trigonal Sr₂MnSnO₆ in P3̄m1; HSE06 hybrid DFT; largest on-site spin moment 3.023 Bohr magnetons
alpha-molybdenum(III) chloride in C2/m, isolated sheet, 2 layers; HSE06@PBE; largest on-site spin moment 0.779 Bohr magnetons
trigonal EuAl₂Si₂ in P3̄m1, (112̄0) facet, 4.2 Å film; DFT (PBE); largest on-site spin moment 6.582 Bohr magnetons
Al2B3N5 in R3m, neutral B vacancy (site 3 of 3), 40-atom cell; rSCAN; largest on-site spin moment 0.597 Bohr magnetons
rhombohedral nickelous oxide in R3̄m; PBEsol+U; largest on-site spin moment 1.674 Bohr magnetons; vs lab value: ordered moment = 2 μB (rhombohedral, for Ni, neutron diffraction)
MnP2SnS6 in C2, sheet, 2 layers; DFT-LDA; largest on-site spin moment 4.057 Bohr magnetons
monoclinic SiGe₂N₄ in P2₁/m, neutral germanium vacancy (site 1 of 2), 28-atom cell; DFT (PBEsol); largest on-site spin moment 0.682 Bohr magnetons
orthorhombic NaCoF₄ in Cmmm; DFT (PBEsol); largest on-site spin moment 2.934 Bohr magnetons